## Cu2 Ga1 In1 S4 (I-4), [110] axis strained uniaxially by -1.5%
HSE06 hybrid DFT results
theoretical band gap: 1.72 eV

## As2 Bi1 Sb1 (R3m), [1-100] axis strained uniaxially by +0.5%
r2SCAN+D3(BJ) results
theoretical band gap: 0.00 eV

## Ga5Al3Sb2As6 (Amm2)
TPSS results
theoretical band gap: 0.56 eV

## C4 Si1 Ta1 Ti2 (P3m1)
HSEsol results
theoretical band gap: 0.00 eV